DFT results

Formula & Case & Theory & Remark & Result \\
\hline
cell of 16 MgO formula units in the NaCl structure with 1 Be substituting for Mg & (111) film clamped to the lattice of VN, space group Cm, pseudocubic axes a ≤ b ≤ c, single domain at 0 K and fixed strain & DFT-PBEsol & not checked against measurements; r2SCAN+rVV10 missed a lab check of how strain shifts anatase's soft mode; r2SCAN+rVV10 misses the rise in permittivity seen in real (Be,Mg)O films & field-induced polarization perpendicular to the film at 1 MV/cm, for the softer field polarity 0.85 μC cm⁻²; capacitive energy density at 1 MV/cm (E ⊥ film plane, softer bias direction) 0.43 J/cm³ \\
a 6-atom Au cluster on Ru(0001) & lowest form found, unreacted with the surface & r²SCAN+rVV10 & this method missed its lab check; a larger cell may hold a lower, longer shape; the program warned about an electronic state & island binding energy per atom with respect to well-separated adatoms (> 0 if bound) 0.18 eV; energy cost of splitting off one atom as an isolated adatom 0.29 eV; per-atom energy with the bulk metal as zero -0.11 eV; average binding energy per atom of the supported cluster, free-atom reference (positive = bound) 3.93 eV; ΔE of fission into supported clusters of size 4 and 2 0.47 eV; ΔE of fission into supported clusters of size 3 and 3 0.38 eV \\